Simulation summary

hexagonal TaNb<sub>3</sub>N<sub>4</sub> (space group P-6m2) (+0.75% equibiaxial strain in (0001)) was studied in DFT-PBE (remark: doubtful), where its average DOS within approximately ±0.2 eV of the Fermi level equals 0.099 states/eV per atom. A sheet of WVSe2Te2 (+1.5% uniaxial strain along a shortest lattice vector) was studied in DFT-PBEsol, where its unit-cell parameter a equals 3.285 angstrom, its cell length b equals 6.079 angstrom, its ⟨d<sub>NN</sub>⟩ equals 2.571 angstrom, its vertical distance between the top and bottom atoms equals 3.888 angstrom, its distance from tungsten to the closest atom in its first coordination shell equals 2.495 angstrom and its longest W bond length in the first coordination shell equals 2.793 angstrom. Si3C2Ge (space group I-4m2) (-4.5% biaxial strain in the (001) plane, other dimensions held) was studied in DFT (LDA), where its average DOS within approximately ±0.2 eV of the Fermi level equals 0.213 states/eV per atom and its average in-plane stress (σ<sub>xx</sub> + σ<sub>yy</sub>)/2 (tensile > 0) equals -18.36 GPa. tetragonal SrMnPb<sub>2</sub> (space group P4/nmm) was studied in PET-OMat-S (machine-learned potential), where its isotropic shear modulus μ (Hill approximation) equals 14.29 GPa, its Young's modulus (Voigt–Reuss–Hill average) equals 36.77 GPa, its polycrystalline Poisson's ratio ν (Hill average) equals 0.286, its polycrystalline longitudinal sound velocity equals 2.535 km s⁻¹, its shear sound speed (polycrystalline) equals 1.387 km s⁻¹ and its elastic-constant Debye temperature T<sub>D</sub> equals 146.4 K. orthorhombic MgSnSiO<sub>5</sub> (space group Amm2) (+0.8% axial strain in the [001] direction) was studied in r²SCAN+SOC, where its conduction-band effective mass equals 0.38 m_0. In the lab, unstrained AlN (P63mc) shows a Poisson's ratio of 0.24 (ceramic, 298 K, hot-pressed) and a Debye temperature of 1150 K (298 K). In the lab, unstrained AlN (hexagonal, P63mc) shows a C44 of 118 GPa (single crystal, 298 K). In the lab, unstrained AlN (wurtzite, P63mc) shows a C33 of 395 GPa, a longitudinal speed of sound of 11354 m/s and a transverse speed of sound of 6333 m/s. aluminium nitride (in the unit cell of GaN) was studied in DFT-PBEsol, where its elastic stiffness c33 equals 307.9 GPa, its elastic stiffness c44 equals 102.6 GPa, its polycrystalline Poisson's ratio ν (Hill average) equals 0.185, its polycrystalline longitudinal sound velocity equals 9.979 km s⁻¹, its shear sound speed (polycrystalline) equals 6.204 km s⁻¹ and its elastic-constant Debye temperature T<sub>D</sub> equals 905.3 K. trigonal WMo<sub>2</sub> (space group P-3m1) (+1% equibiaxial strain in (0001)) was studied in DFT-r2SCAN, where its volume per atom equals 16.0 Å³ per atom. Within PET-OMAD-S+D3(BJ) (machine-learned potential), monoclinic CuAsCl<sub>4</sub> (space group C2/m) is found to have a volume per atom of 20.8 Å³ per atom. triclinic nickel tantalate (space group P-1) ((001) in-plane biaxial strain of +2%, no out-of-plane cell relaxation) was studied in DFT-PBEsol, where its magnetic moment equals 0.22 μ_B/atom. rhombohedral Sc<sub>2</sub>InAl<sub>2</sub>N<sub>5</sub> (space group R-3m) (+4.5% equibiaxial strain in (0001)) was studied in PET-MAD-S 1.6 (machine-learned potential), where its strain energy per atom equals 63.68 meV/atom and its average in-plane stress (σ<sub>xx</sub> + σ<sub>yy</sub>)/2 (tensile > 0) equals 20.33 GPa. WSiC2 (space group P3m1) (+4.5% shear strain between [1-100] and [0001]) was studied in PET-OMat-S (machine-learned potential), where its strain energy per atom equals 2.907 meV/atom and its shear stress τ equals 1.839 GPa. Within DFT-PBE, tetragonal CoFeN<sub>2</sub> (space group P-4m2) (+2.4% equibiaxial strain in (001)) is found to have a calculated band-gap energy of 0.00 eV. Within HSEsol, orthorhombic Rb<sub>2</sub>NiTe<sub>2</sub> (space group Immm) is found to have a calculated minimum direct band gap of 2.132 eV. Within DFT-PBE, LaAsTe3 (space group P21/m) (-1.5% uniaxial strain along [100]) is found to have a unit-cell parameter a of 5.945 angstrom, a cell length b of 7.312 angstrom, a c-axis length of 7.313 angstrom, a density of 6.403 g/cm3, a ⟨d<sub>NN</sub>⟩ of 2.765 angstrom and a distance from arsenic to the closest atom in its first coordination shell of 2.646 angstrom. trigonal B<sub>2</sub>NP (space group P3m1) was studied in DFT-r2SCAN (remark: without LO-TO splitting), where its highest phonon wavenumber at q = 0 (without LO–TO splitting) equals 970 1/cm. CuAu-ordered InGaSb<sub>2</sub> was studied in DFT (LDA), where its volume per atom equals 30.7 Å³ per atom. Within DFT-PBEsol, hexagonal WC<sub>2</sub> (space group P6<sub>3</sub>/mmc) (in the unit cell of WB<sub>2</sub>) is found to have a ⟨d<sub>NN</sub>⟩ of 1.939 angstrom and an average nearest-neighbor distance at the 3-coordinate C site of 1.863 angstrom. Within DFT-PBE, tau-boride Ti<sub>2</sub>Co<sub>21</sub>B<sub>6</sub> is found to have an average DOS within approximately ±0.4 eV of the Fermi level of 1.057 states/eV per atom, a degree of spin polarisation around E<sub>F</sub> of -45.54 % and a maximum local spin moment of 1.638 Bohr magnetons. cubic CoTi (space group Pm-3m) was studied in WC (remark: doubtful), where its magnetic moment equals 0.33 μ_B/atom. monoclinic Pt<sub>2</sub>Ni<sub>2</sub>GeSi<sub>3</sub> (space group Pm) (-2% axial strain in the [100] direction) was studied in DFT-PBE, where its volume per atom equals 14.0 Å³ per atom. monoclinic ScAgBr<sub>4</sub> (space group P2/m) was studied in PBE+D3(BJ), where its hole conductivity effective mass (directional harmonic mean) equals 0.998 m_0. monoclinic Mg<sub>2</sub>ZnCl<sub>6</sub> (space group C2/m) (+1% equibiaxial strain in (100)) was studied in DFT (LDA), where its volume per atom equals 20.8 Å³ per atom. Within MACE-MPA-0 (machine-learned potential), trigonal SnGe<sub>4</sub>Si (space group P3m1) (-0.75% equibiaxial strain in (11-20)) is found to have a volume per atom of 24.4 Å³ per atom. Within GFN1-xTB (tight binding), orthorhombic NbWMo<sub>2</sub>S<sub>8</sub> (space group Pmm2) (at 6 gigapascals) is found to have a volume per atom of 15.7 Å³ per atom. Within CHGNet 0.3.0 (machine-learned potential), Hf2TiVN4 (space group P4mm) (at 8 GPa) is found to have a volume per atom of 10.2 Å³ per atom. hexagonal PbSb (space group P6/mmm) was studied in WC, where its average DOS within approximately ±0.2 eV of the Fermi level equals 0.583 states/eV per atom and its mean carrier speed at the Fermi energy equals 12.73 10⁵ m/s. Within DFT-PBE, orthorhombic Sr<sub>2</sub>HfTiO<sub>6</sub> (space group Amm2) (-1% equibiaxial strain in (001)) (remark: doubtful) is found to have a hole conductivity effective mass (directional harmonic mean) of 1.387 m_0. Within DFT (LDA), K3TaO8 (space group I-42m) (+1.5% biaxial strain in the (001) plane) is found to have a calculated minimum direct band gap of 3.232 eV. As measured, SiO2 (P3221) has a band gap of 9.0 eV (quartz, approximate). Within AM05, α-quartz silicon(IV) oxide is found to have a calculated band-gap energy of 5.82 eV. Within DFT-PBEsol, tetragonal TiTaC<sub>2</sub> (space group P4/mmm) is found to have an average DOS within approximately ±0.2 eV of the Fermi level of 0.297 states/eV per atom, a mean carrier speed at the Fermi energy of 6.945 10⁵ m/s, an isotropic shear modulus μ (Hill approximation) of 220.5 GPa, a Young's modulus (Voigt–Reuss–Hill average) of 534.4 GPa, an elastic stiffness c11 of 598.4 GPa and an elastic stiffness c12 of 202.1 GPa. B2 NiGa (space group Pm-3m) was studied in DFT-r2SCAN (remark: without LO-TO splitting), where its highest phonon wavenumber at q = 0 (without LO–TO splitting) equals 214 1/cm. Within PBE+D3(BJ), rhombohedral WSTe (space group R3m) ((0001) in-plane biaxial strain of +1%, no out-of-plane cell relaxation) is found to have a ⟨d<sub>NN</sub>⟩ of 2.530 angstrom, a distance from sulfur to the closest atom in its first coordination shell of 2.434 angstrom and a longest S bond length in the first coordination shell of 2.434 angstrom.